Simulation summary

When substitutional Mg on the Sn site (Mg(Sn)) in cassiterite (SnO₂) (charge 0, spin 1, about C2v symmetry, nucleus: Sn with 6 O at 2.01 to 2.15 Å, 2.15 Å from the atom with the most spin, mean of 2 alike) is calculated with DD-PBE0 on HSE06 geometries (remark: the isotropic part lacks core polarization), the isotropic ¹¹⁹Sn hyperfine coupling a is 71.6 MHz and the axial ¹¹⁹Sn hyperfine coupling b (A∥ = a + 2b) is 2.78 MHz.